c-silicon, interstitial Cr next to substitutional C, charge 0, spin 2, about Cs symmetry, nucleus: Si with 1 C at 1.91 Å and 3 Si at 2.37 to 2.42 Å, 3.8 Å from the atom with the most spin
functional: PBEsol on HSE06 geometries
Voronoi atomic spin population ρ: 0.029 electrons

beta-silicon nitride [P63/m], interstitial O, charge -1, spin 1/2, about Cs symmetry, nucleus: Si with 4 N at 1.72 to 1.74 Å, 2.82 Å from the atom with the most spin, mean of 2 alike
functional: DD-PBE0 on HSE06 geometries
remark: this charge is never the stable one
Voronoi atomic spin population ρ: -0.001 electrons